crystal; symmetry; system; theory; calculated band gap [eV]
Cd₂Be₂STe₃; Pmm2, orthorhombic; on the lattice of Be2Hg2STe3; HSE12s; 1.90
MgCd2ZnSe4; Pm; at 2 GPa; GW (G0W0 from r2SCAN); 2.42